formula  case  functional  max. harmonic vib. freq. [cm⁻¹]
aqueous species In(SO4)(H2O)5⁺  octahedral, singlet, ligand bound by 1 sulfuryl O; ligand, in any protonation state: sulfate  B3LYP-D4/C-PCM with no outer waters  3792